{"formula": "CdI2-type stannic selenide", "experiment": "electronic permittivity 9.4 (along c, infrared reflectivity)", "xc": "r2SCAN", "ε∞ (r2SCAN)": 10.13}